compound & symmetry & functional & remark & result & lab value \\
\hline
P-3m1 SnS2(0001) on Fm-3m Cs2SnCl6(111) & - & r2SCAN+rVV10 & - & ideal work of separation (W_sep) 0.240 J m-2; minimum interfacial distance 3.71 angstrom; potential step due to the interface dipole 0.220 eV & - \\
Be2 F17 H4 Li2 Lu3 N1 Na1 & R3, rhombohedral & r2SCAN meta-GGA & - & in-plane strain for the best match to the GaN(0001) substrate without symmetry breaking 0.2 %; MCIA on GaN(0001) (mismatch ≤ 2%) 26 Å²; epitaxial strain on GaN(0001) (best simple symmetry-preserving lattice match) 0.2 %; lattice mismatch strain with the GaN(0001) substrate at the best simple match 0.2 % & - \\
cubic KCl(100)/tetragonal InGaSb2(001) [zincblende (100)] stack & - & r2SCAN+rVV10 with HSE06 band edges & - & barrier height for holes going from KCl to InGaSb2 -4.15 eV; barrier height for electrons going from InGaSb2 to KCl 2.33 eV & - \\
I-43m Li3NbO4(100) on C2/c Li3TaO4(001) & - & r2SCAN+rVV10 & - & ideal work of separation (W_sep) 1.90 J m-2; minimum interfacial distance 1.94 angstrom; potential step due to the interface dipole -0.458 eV & - \\
Fm-3m BaSe(100) on R-3 Y6WO12(11-20) & - & r2SCAN+rVV10 with HSE06 band edges & - & barrier height for holes going from BaSe to Y6WO12 1.79 eV; barrier height for electrons going from Y6WO12 to BaSe 0.0391 eV & - \\
cubic SrO(100) on a trigonal Hf2N2S(0001) substrate, lattice match 2 & - & r2SCAN+rVV10 & - & ideal work of separation (W_sep) 1.04 J m-2; minimum interfacial distance 1.99 angstrom; potential step due to the interface dipole -3.43 eV & - \\
Fd-3m C(111) on C2/m In2Si2O7(110) & - & r2SCAN+rVV10 & - & minimum interfacial distance 1.42 angstrom & - \\
ScZrTiRu3 & P4mm & r2SCAN meta-GGA & - & E_form -0.7 eV per atom & - \\
P213 RhSi(110) on Pm-3m SrTiO3(110) & - & r2SCAN+rVV10 & this method failed a lab check: work of separation & ideal work of separation (W_sep) 1.36 J m-2 & - \\
face-centered cubic Au(111) on top of cubic GaSb(110), lattice match 3 & - & r2SCAN+rVV10 with HSE06 band edges & this method failed a lab check: a barrier's change between two metals on one substrate & barrier height ΦBn 0.437 eV; barrier height ΦBp 0.178 eV & Au on GaSb: Schottky barrier for electrons = 0.61 eV (298 K, vacuum-cleaved surface, capacitance intercept), Schottky barrier for holes = 0.07 eV (interface Fermi level above valence-band maximum) \\
hexagonal WS2(0001) on a rhombohedral Al2O3(0001) substrate & - & r2SCAN+rVV10 & - & ideal work of separation (W_sep) 0.463 J m-2; minimum interfacial distance 2.84 angstrom; potential step due to the interface dipole -0.603 eV & - \\
Ca-terminated orthorhombic perovskite-type CaSnO3(010) covered by Pd(001) & - & r2SCAN+rVV10 & - & equilibrium interface separation deq 2.31 angstrom & - \\